DFT results

| formula | symmetry | system | theory | electron affinity [eV] |
|---|---|---|---|---|
| cadmium arsenide (CdAs₂) | P4₁2₁2 | (001) slab, thickness t = 20.6 Å | GGA-PBEsol | 3.66 |
| As₃Ga₃InP | R3m | (112̄0) slab, thickness t = 4.0 Å | HSEsol+SOC | 3.50 |
| zirconium tin sulfide (ZrSnS₄) | C2/c | two-dimensional crystal, 1L nanosheet | TM | 5.62 |
| Mg2Sn2GeO8 | C2/m | (100) surface, 5.0 Å film | r²SCAN+rVV10 | 3.87 |